{"compound": "hexagonal gallium(III) nitride", "system": "substitutional Si on the Ga site complexed with a N interstitial, lowest-energy configuration for each charge state", "method": "r2SCAN meta-GGA", "remark": "not checked against measurements", "minimum principal component of the elastic dipole tensor, charge state +1, Fermi level at the valence band maximum (positive for expansion) [eV]": 4.8, "intermediate principal value of the force dipole tensor (elastic dipole, positive for dilation of the crystal) in the +1 charge state, EF at the valence band top [eV]": 6.7, "largest eigenvalue of the defect force-dipole tensor at charge +1, with the Fermi level at the valence band edge (positive when the defect expands the lattice) [eV]": 16.2}
{"compound": "acetic acid adsorbed on fluorinated bixbyite Y2O3(111), with 9.3 F per nm²", "system": "coverage 0.52 per nm², intact", "method": "rev-vdW-DF2//r2SCAN+rVV10", "remark": "not checked against measurements; one of several forms of this termination; at best metastable, as a reacted form is lower in r2SCAN+rVV10", "energy of adsorption, negative when adsorption is favorable [eV]": -1.06}